Formula  System  Method  Remark  Intrinsic-atomic-orbital (IAO) charge of Hf (ground state) [e]
all-amorphous HfO2-on-Al2O3 stack  Hf atom (bonded to 1 H at 1.99 Å and 6 O at 2.09 to 2.20 Å; bonded to the added H; 1.4 Å into the amorphous HfO2 from the interface) at an O vacancy with added H (charge -1; 0.3 Å into the amorphous HfO2 from the interface) in a stack  HSE06  one small model of the interface; includes a wider rearrangement of the stack  1.51
(001)-oriented monoclinic HfO2 on amorphous SiO2  Hf atom (bonded to 6 O at 2.03 to 2.15 Å; 2.3 Å from the defect's centre; 6.2 Å into the monoclinic HfO2 from the other interface) at an O vacancy (charge +2; 5.9 Å into the monoclinic HfO2 from the interface) in a stack  HSE06  one small model of the interface  1.53